Crystal, Symmetry, System, Functional, Remark, E_f [eV]
ordered Hf₀.₇₅Ti₀.₂₅Se₂, P-3m1, "neutral interstitial titanium (Tiᵢ), 36-atom supercell, referenced to the pure elements", r²SCAN+D3(BJ)+SOC, doubtful: it includes the strain energy of another functional's geometry, -0.72
CaF2-type NiSi₂, -, "neutral nickel vacancy defect (VNi), silicon-rich, 24 atoms/cell", MS2, doubtful: it includes the strain energy of another functional's geometry, 1.43
HfTiAsP, P6₃mc, "neutral titanium vacancy defect (VTi), 32-atom supercell, referenced to the pure elements", GGA-PBEsol, -, 3.48
Li₂SrSnSe₄, I-42m, "neutral strontium-on-lithium antisite (SrLi), 32-atom supercell, referenced to the pure elements", optPBE-vdW, doubtful: it includes the strain energy of another functional's geometry, -0.07
CoPt4Ni3, C2/m, "neutral Ni-on-Pt antisite (next to 6 Ni and 6 Pt), 24-atom cell, from the pure elements", HSE, doubtful: it includes the strain energy of another functional's geometry, 0.18
CaZnIn, Pnma, "neutral In vacancy, 24-atom cell, from the pure elements", GGA-PBEsol, -, 1.68
Zr₂RuPd, P4/mmm, "neutral ruthenium-on-zirconium antisite (RuZr), 32-atom supercell, referenced to the pure elements", r²SCAN, -, 1.01
YPtAuIn, F-43m, "neutral yttrium-on-platinum antisite (YPt), 32-atom supercell, referenced to the pure elements", SCAN+rVV10, doubtful: it includes the strain energy of another functional's geometry, 0.86
Pb6Se5Te, Pmmm, "neutral Se vacancy (site 1 of 3), 24-atom cell, from the pure elements", r²SCAN, -, 2.61
Sr₂Zn₃Al₄Si, P-4m2, "neutral hydrogen interstitial (Hᵢ), 30-atom supercell, referenced to the pure elements", AM05, doubtful: it includes the strain energy of another functional's geometry, 0.15
GdCo₃Ga₂, P6/mmm, "neutral gadolinium vacancy defect (VGd) (6-fold site), 36-atom supercell, referenced to the pure elements", GGA-PBEsol, -, 4.19
Hf3Zr2C4N, R-3m, "neutral C vacancy (next to 6 Hf), 30-atom cell, from the pure elements", PET-MAD-S 1.6 (machine-learned potential), -, 1.56